compound; symmetry; system; theory; remark; result
C40 chromium disilicide; P6_222, hexagonal; Zn substitutional on Si (Zn_{Si}), sublattice concentration 1/18; PBEsol+U+SOC; doubtful: the moment doesn't fit the electron count, so bands are partly filled on this k-mesh; "net spin moment of the cell 12.76 μB; largest spin moment on one atom 2.165 μB; largest orbital moment on one atom, in size 0.007 μB"
tetragonal Cs2TeI4; I4/mmm, tetragonal; neutral vacancy on the Cs sublattice (V_{Cs}), 28-atom supercell; PBEsol+D3(BJ); -; "net spin moment of the cell 1 μB; largest spin moment on one atom 0.069 μB"
hexagonal lanthana; P-3m1, trigonal; Ge substitutional on O (Ge_{O}) (6-fold site), sublattice concentration 1/18; BLYP; -; "net spin moment of the cell 2 μB; largest spin moment on one atom 0.932 μB"
FrMnSb; P4/nmm; neutral Fr interstitial, 24-atom cell; r2SCAN; -; "net spin moment of the cell 0.973 μB; largest spin moment on one atom 4.414 μB"
GaSe; P-6m2; Cr substituting for Ga (site 1 of 2), 1 in 16; rev-vdW-DF2; -; "net spin moment of the cell 3.065 μB; largest spin moment on one atom 2.972 μB"
monoclinic YKRb2F6; -; neutral vacancy on the F sublattice (V_{F}) (site 2 of 3), 40-atom supercell; r2SCAN; -; "net spin moment of the cell 1 μB; largest spin moment on one atom 0.051 μB"
Ca2AlTaO6; P21/c; N substituting for O (site 1 of 3), 1 in 24; PBEsol; -; "net spin moment of the cell 1 μB; largest spin moment on one atom 0.550 μB"
chalcopyrite magnesium silicon phosphide; -; Nb substitutional on Mg (Nb_{Mg}), sublattice concentration 1/10; AK13; -; "net spin moment of the cell 0.995 μB; largest spin moment on one atom 0.733 μB"
MnZnFe4O8; F-43m; Ni substituting for Fe, 1 in 8; r2SCAN; -; "net spin moment of the cell 46 μB; largest spin moment on one atom 4.081 μB"
orthorhombic Zn3Hg3S4Se2; Pmm2, orthorhombic; Sb substitutional on S (Sb_{S}) (site 1 of 4), sublattice concentration 1/8; HISS; doubtful; net spin moment of the cell 1 μB
rhombohedral BaB2GeO6; R-3, rhombohedral; P substitutional on O (P_{O}), sublattice concentration 1/24; r2SCAN+rVV10; -; "net spin moment of the cell 1 μB; largest spin moment on one atom 0.306 μB"
orthorhombic arsenic monosulfide (AsS); P2_12_12_1, orthorhombic; neutral As self-interstitial (As_{i}), 32-atom supercell; rVV10; -; "net spin moment of the cell 1 μB; largest spin moment on one atom 0.239 μB"
monoclinic ordered In0.2Ga0.8N; Cm, monoclinic; neutral vacancy on the Ga sublattice (V_{Ga}) (site 3 of 4), 30-atom supercell; r2SCAN; -; "net spin moment of the cell 3 μB; largest spin moment on one atom 0.623 μB"
tetragonal Cu2MgO4; I4_1/amd, tetragonal; neutral vacancy on the Mg sublattice (V_{Mg}), 28-atom supercell; PBEsol; -; "net spin moment of the cell 2 μB; largest spin moment on one atom 0.258 μB"
triclinic W2La2O9; P-1, triclinic; Sc substitutional on W (Sc_{W}) (5-fold site), sublattice concentration 1/4; PBEsol; -; "net spin moment of the cell 3 μB; largest spin moment on one atom 0.541 μB"
monoclinic Ga2In5P4As3; Cm, monoclinic; O substitutional on P (O_{P}) (site 3 of 4), sublattice concentration 1/12; HSE06; doubtful; "net spin moment of the cell 0.499 μB; largest spin moment on one atom 0.034 μB"
MnTiF6; R-3; neutral Ti interstitial, 32-atom cell; GAM; -; "net spin moment of the cell 24 μB; largest spin moment on one atom 4.611 μB"
trigonal mercury(II) oxide (HgO); P3_221, trigonal; Co substitutional on Hg (Co_{Hg}), sublattice concentration 1/12; r2SCAN; -; "net spin moment of the cell 3 μB; largest spin moment on one atom 2.494 μB"
monoclinic V3BaO8; P2_1/m, monoclinic; N substitutional on O (N_{O}) (site 3 of 6), sublattice concentration 1/32; LDA; -; "net spin moment of the cell 3 μB; largest spin moment on one atom 0.610 μB"
anti-K2NiF4-type K4OBr2; -; S substitutional on Br (S_{Br}), sublattice concentration 1/10; r2SCAN; -; "net spin moment of the cell 1 μB; largest spin moment on one atom 0.210 μB"
monoclinic K4HClBr2; P2/m, monoclinic; neutral vacancy on the Br sublattice (V_{Br}) (site 2 of 2), 32-atom supercell; r2SCAN+D3(BJ); -; "net spin moment of the cell 1 μB; largest spin moment on one atom 0.018 μB"
tetragonal ScSr2O3Cl; P4/nmm, tetragonal; neutral Cu interstitial defect (Cu_{i}), 28-atom supercell; PBEsol; doubtful: the moment doesn't fit the electron count, so bands are partly filled on this k-mesh; "net spin moment of the cell 0.748 μB; largest spin moment on one atom 0.189 μB"
UB2O6; -; Zn-on-B substitution in a sheet, 1 in 6; N12; -; "net spin moment of the cell 1 μB; largest spin moment on one atom 0.263 μB"
tetragonal iron digermanide (FeGe2); I4/mcm, tetragonal; Zr substitutional on Fe (Zr_{Fe}), sublattice concentration 1/8; r2SCAN; doubtful; net spin moment of the cell 11.01 μB